Simulation summary

r2SCAN+rVV10 predicts that a top Ni atom (originally bonded to 5 Cl) carrying 1 TMEDA (TMEDA = tetramethylethylenediamine) on (10-14) NiCl2 (1.44 nm^2 surface supercell) has a Bader partial charge on the nickel atom of 1.12 e, a combined Bader charge of the ligands of 0.25 e, a Ni atom outward displacement of 0.35 Å, a shortest Ni–surface bond length of 2.34 Å and a number of surface atoms still bonded to the Ni atom of 5.